Simulation summary

DFT (r2SCAN) gives an In atom (bonded to 6 O; 3.93 Å from the defect) at an O vacancy holding one H (charge -1; as H on metal; the missing O was bonded to 2 In, 1 Ga and 1 Zn; nearest metals In at 1.7 Å, Zn at 2.2 Å, Ga at 2.3 Å, In at 3.1 Å and Ga at 3.4 Å) in amorphous phase of In-Ga-Zn-O with 2:3:1 cation stoichiometry (remark: not checked against measurements; a learned potential made the glass; it may ionize in a larger cell; metals trap two of the electrons, and in HSE06 such forms are almost never as stable as charge +1; without the cell's charged background, about 0.2 eV higher per unit of positive charge; with the core hole its sign may differ) an In 1s binding energy shift in the initial-state approximation, relative to the In mean in the pristine film of 0.25 eV and an initial-state ΔBE(In 1s) vs. the same atom without the defect of 0.24 eV.